When the Va_{O}–Sr_{Hf} center in o-hafnia (space group Pca21) is calculated with r²SCAN (remark: the host may rearrange around Sr_Hf–v_O(+2)), the binding energy (positive if they attract) (Sr_Hf(0) + v_O(+2) → Sr_Hf–v_O(+2)) is 0.89 eV.